First-principles data

compound  symmetry  system  theory  remark  result
RuB  P63/mmc  -  HSE06  without LO-TO splitting  top zone-centre optical mode 573 1/cm
Ta2Ru  P4/mmm  -  GAM  -  calculated bandgap energy 0.00 eV
LaLuCu2O2S2  P4mm  -  GGA-PBEsol  -  formation energy per atom -2.06 eV atom⁻¹
orthorhombic AlAuCaZn  Cmc2₁  -  r²SCAN  -  formation energy per atom -0.55 eV atom⁻¹
triclinic As₂GaIn₅P₄  P1  -  GGA-PBEsol  -  volume per atom 25.3 Å3/atom
ZrAg5  P4/mmm  -  PET-OMat-S (machine-learned potential)  without LO-TO splitting  top zone-centre optical mode 168 1/cm
cubic F₆RaRb  Pm3̄  -1% uniaxial strain along [001]  GGA-PBEsol  without LO-TO splitting  top zone-centre optical mode 328 1/cm
monoclinic AgFO₄SZn  C2/c  -  GGA-PBEsol  doubtful  hole effective mass mh* harmonically averaged over directions 6.103 m₀